Calculated properties

WPCl, neutral P-on-Cl antisite in a sheet, 36-atom cell / LDA / highest spin moment of any atom 0.000 μB